Calculated properties

- Si(110) with H termination away from the reaction site, reaction C2H2(g) → C2H2* (addition to dangling bonds; one C atom bonds to each site) at two top atoms that surface each other across a trough (bare Si and bare Si), 1.25 nm² cell: r²SCAN+rVV10 (remark: not checked against measurements) adsorption energy before reaction (negative if bound) -0.15 eV, energy of the product relative to the separated reactants -3.00 eV